First-principles data

formula & symmetry & functional & result \\
\hline
Mg3Y3AgSi2 & P-62m & DFT (PBEsol) & stiffness matrix element C33 112.2 GPa; stiffness matrix element C44 71.91 GPa; Poisson's ratio (Hill) 0.220; polycrystalline P-wave velocity 5.721 km s⁻¹; speed of sound (shear waves, polycrystal) 3.429 km s⁻¹; Debye temperature from elastic constants 407.6 K \\
Pd2Ag2Al & I4/mmm & DFT (PBEsol) & stiffness matrix element C33 176.7 GPa; stiffness matrix element C44 72.02 GPa; intraband plasma frequency ω_p (isotropic average) 6.713 eV; intraband plasma frequency ω_p (E ∥ ab) 6.277 eV; c-axis Drude plasma frequency 7.510 eV; directionally averaged resistivity–mean free path product 12.19 10⁻¹⁶ Ω m² \\
HfTaInAl & P4mm & HSE06 hybrid DFT & stiffness matrix element C33 210.4 GPa; stiffness matrix element C44 93.84 GPa; Poisson's ratio (Hill) 0.270; polycrystalline P-wave velocity 4.533 km s⁻¹; speed of sound (shear waves, polycrystal) 2.543 km s⁻¹; Debye temperature from elastic constants 316.4 K \\
PbGe7 & P-4m2 & DFT (PBEsol) & stiffness matrix element C33 90.69 GPa; stiffness matrix element C44 40.79 GPa; Poisson's ratio (Hill) 0.263; polycrystalline P-wave velocity 4.127 km s⁻¹; speed of sound (shear waves, polycrystal) 2.341 km s⁻¹; Debye temperature from elastic constants 265.4 K \\
Sc3CoAl3Ge2 & P-62m & DFT (PBEsol) & stiffness matrix element C33 200.9 GPa; stiffness matrix element C44 107.1 GPa; Poisson's ratio (Hill) 0.193; polycrystalline P-wave velocity 6.878 km s⁻¹; speed of sound (shear waves, polycrystal) 4.242 km s⁻¹; Debye temperature from elastic constants 547.5 K \\
NaSc2NbO6 & R3 & HSE06 hybrid DFT & stiffness matrix element C33 215.5 GPa; stiffness matrix element C44 59.14 GPa; max. Γ phonon freq. (computed cell) 728.6 1/cm; Poisson's ratio (Hill) 0.290; polycrystalline P-wave velocity 7.381 km s⁻¹; speed of sound (shear waves, polycrystal) 4.015 km s⁻¹ \\
WRh2Al3 & P4/mmm & DFT (PBEsol) & stiffness matrix element C33 253.9 GPa; stiffness matrix element C44 130.3 GPa; Poisson's ratio (Hill) 0.340; polycrystalline P-wave velocity 5.699 km s⁻¹; speed of sound (shear waves, polycrystal) 2.809 km s⁻¹; Debye temperature from elastic constants 391.9 K \\
Ta3RhPt2 & P4/mmm & DFT (PBEsol) & stiffness matrix element C33 464.9 GPa; stiffness matrix element C44 151.2 GPa; intraband plasma frequency ω_p (isotropic average) 6.247 eV; intraband plasma frequency ω_p (E ∥ ab) 6.658 eV; directionally averaged resistivity–mean free path product 8.018 10⁻¹⁶ Ω m²; ρ_0λ within the basal plane 6.970 10⁻¹⁶ Ω m² \\
In2Ga2AsSb3 & P-4m2 & HSE06 hybrid DFT & stiffness matrix element C33 80.45 GPa; stiffness matrix element C44 38.05 GPa; Poisson's ratio (Hill) 0.255; empirical Vickers hardness estimate 4.546 GPa; polycrystalline P-wave velocity 4.065 km s⁻¹; speed of sound (shear waves, polycrystal) 2.331 km s⁻¹ \\
WIr4Al5 & P4/mmm & DFT (PBEsol) & stiffness matrix element C33 318.5 GPa; stiffness matrix element C44 145.2 GPa; Poisson's ratio (Hill) 0.308; polycrystalline P-wave velocity 5.316 km s⁻¹; speed of sound (shear waves, polycrystal) 2.802 km s⁻¹; Debye temperature from elastic constants 390.1 K \\
Ir4Ga3Ge & P4/mmm & DFT (PBEsol) & stiffness matrix element C33 300.6 GPa; stiffness matrix element C44 58.98 GPa; Poisson's ratio (Hill) 0.363; polycrystalline P-wave velocity 4.646 km s⁻¹; speed of sound (shear waves, polycrystal) 2.153 km s⁻¹; Debye temperature from elastic constants 300.1 K \\
LaZnN & P42/mmc & DFT (PBEsol) & stiffness matrix element C33 135.1 GPa; stiffness matrix element C44 55.41 GPa; intraband plasma frequency ω_p (isotropic average) 4.125 eV; intraband plasma frequency ω_p (E ∥ ab) 4.605 eV; c-axis Drude plasma frequency 2.941 eV; directionally averaged resistivity–mean free path product 14.10 10⁻¹⁶ Ω m² \\
Ti3SiN2 & P63/mmc & DFT (PBEsol) & stiffness matrix element C33 400.2 GPa; stiffness matrix element C44 175.0 GPa; Poisson's ratio (Hill) 0.239; polycrystalline P-wave velocity 9.053 km s⁻¹; speed of sound (shear waves, polycrystal) 5.302 km s⁻¹; Debye temperature from elastic constants 784.7 K \\
Sc2Ni3Pt & R-3m & HSE06 hybrid DFT & stiffness matrix element C33 254.6 GPa; stiffness matrix element C44 61.44 GPa; Poisson's ratio (Hill) 0.324; polycrystalline P-wave velocity 5.305 km s⁻¹; speed of sound (shear waves, polycrystal) 2.706 km s⁻¹; Debye temperature from elastic constants 371.0 K \\
Hg2AgAlS4 & I-42m & r2SCAN meta-GGA & stiffness matrix element C33 72.85 GPa; stiffness matrix element C44 22.65 GPa; Poisson's ratio (Hill) 0.378; polycrystalline P-wave velocity 3.836 km s⁻¹; speed of sound (shear waves, polycrystal) 1.701 km s⁻¹; Debye temperature from elastic constants 199.3 K \\
CaTc2O8 & P-3m1 & vdW-DF2 & stiffness matrix element C33 6.96 GPa; stiffness matrix element C44 15.58 GPa; Poisson's ratio (Hill) 0.223 \\